GLLB-SC predicts that a nanosheet of BaIn$_{2}$Te$_{4}$ (lattice parameters set to BaBi$_{2}$Te$_{4}$ values) has a calculated smallest direct gap of 1.615 eV.
LDA gives GeSiO$_{4}$ (Pmn2$_{1}$) a calculated smallest direct gap of 3.193 eV.
HSE03 predicts that Pb$_{3}$Ti$_{2}$O$_{7}$ (I4/mmm) has a calculated smallest direct gap of 2.891 eV.
HSE06 predicts that ZrTi$_{3}$O$_{8}$ (P1) (+1% equibiaxial strain in (001)) has a calculated smallest direct gap of 4.182 eV.
HSE06 predicts that a nanosheet of antimony(III) sulfide (uniaxially strained in-plane by +2%, normal to a shortest lattice vector, remaining dimensions unchanged) has a calculated smallest direct gap of 2.062 eV.
HSE06+D3(BJ) gives CdHgBe2Te4 (P3m1) a calculated smallest direct gap of 1.473 eV.
LDA gives SnPbS$_{2}$ (P4mm) a calculated smallest direct gap of 0.634 eV.
HSE06@PBE gives AgY3S3TeSe (P-6) a calculated smallest direct gap of 2.486 eV.
HSE06@PBE gives Li$_{2}$SrSnS$_{4}$ (I$\bar{4}$2m) (+2.4% [100] uniaxial strain, lateral dimensions fixed) a calculated smallest direct gap of 3.565 eV. In the lab, unstrained Li2SrSnS4 (tetragonal, I-42m) shows a band gap of 3.1 eV.
PBE+D3(BJ) gives 2H-tungsten diselenide (P6$_{3}$/mmc) (-2.4% equibiaxial strain in (0001)) a calculated smallest direct gap of 1.659 eV. As measured, unstrained WSe2 (2H, P63/mmc) has a smallest direct gap of 1.78 eV (single crystal, 117 K, A exciton series limit, n = 2 to 5, thickness above 200 nm, exciton absorption series).
GW (G₀W₀@PBE) predicts that PbSbAsO$_{6}$ (P312) has a calculated smallest direct gap of 4.123 eV.
r2SCAN+rVV10 gives ScPbPI2 (P-6m2) a calculated smallest direct gap of 1.143 eV.